Simulation summary

* BaRu2SbP (space group I4mm): rSCAN D(E) averaged from about 0.2 eV below to about 0.2 eV above E_F 0.399 states/eV per atom
* B3N2As (space group Fmm2): PBEsol+D3(BJ) D(E) averaged from about 0.2 eV below to about 0.2 eV above E_F 0.131 states/eV per atom
* Fe2Si (space group P-3m1), +1% biaxial (0001) strain at constant perpendicular cell length: DFT (LDA) D(E) averaged from about 0.2 eV below to about 0.2 eV above E_F 0.641 states/eV per atom, spin polarisation near the Fermi level 38.82 %, maximum local spin moment 2.408 μ_B, E_MAE (easy axis > 0) -0.053 meV/atom, MAE per unit volume (positive for easy-axis anisotropy) -0.830 MJ/m³, μ_orb of the most magnetic element 0.012 μ_B
* CoAg3 (space group Pm-3m): DFT-PBEsol D(E) averaged from about 0.2 eV below to about 0.2 eV above E_F 1.486 states/eV per atom, arithmetic mean of the Voigt and Reuss shear moduli 38.32 GPa, polycrystalline Young's modulus (Hill) 104.7 GPa, elastic constant C11 155.2 GPa, elastic constant C12 118.2 GPa, elastic constant C44 62.14 GPa
* Np (space group P4/nmm), +2% (001) biaxial strain: DFT-PBEsol D(E) averaged from about 0.2 eV below to about 0.2 eV above E_F 2.438 states/eV per atom, mean Fermi speed 1.921 10⁵ m/s, ⟨σ_∥⟩ (tension positive) 8.611 GPa
* Ti3PbO (space group Pm-3m): optB88-vdW D(E) averaged from about 0.2 eV below to about 0.2 eV above E_F 1.137 states/eV per atom, spin polarisation near the Fermi level -11.79 %, maximum local spin moment 0.701 μ_B
* Fe3Pt (space group Immm): revTPSS D(E) averaged from about 0.2 eV below to about 0.2 eV above E_F 0.705 states/eV per atom, mean Fermi speed 3.642 10⁵ m/s, spin polarisation near the Fermi level -57.62 %, maximum local spin moment 2.725 μ_B; vs experiment: Fe3Pt (ordered fcc, Pm-3m): ordered moment = 2.7 μB (for Fe)
* Sr2ZrTaO6 (space group Fm-3m), [110] axis strained uniaxially by -0.5%: DFT-HSE06 D(E) averaged from about 0.2 eV below to about 0.2 eV above E_F 0.176 states/eV per atom
* AuPb (space group P6_3/mmc): r²SCAN+SOC D(E) averaged from about 0.2 eV below to about 0.2 eV above E_F 0.342 states/eV per atom, mean Fermi speed 10.43 10⁵ m/s
* ZrScRu7 (space group Cm), at the lattice parameters of ZrScFe7: DFT-r2SCAN D(E) averaged from about 0.2 eV below to about 0.2 eV above E_F 1.046 states/eV per atom
* Rh4NiCu5 (space group P3m1): r²SCAN+rVV10 D(E) averaged from about 0.2 eV below to about 0.2 eV above E_F 0.827 states/eV per atom, spin polarisation near the Fermi level -17.25 %, maximum local spin moment 0.827 μ_B
* SrMg2Ag2 (space group I4/mmm): rev-vdW-DF2 D(E) averaged from about 0.2 eV below to about 0.2 eV above E_F 0.545 states/eV per atom